Calculated properties

compound  space group  case  method  longest distance from Ta to its first shell of neighbours [Å]  mean transverse strain [%]
B-Ta2O5  C2/c  +2.25% uniaxial strain along [100]  DFT-HSE06  2.166  -0.651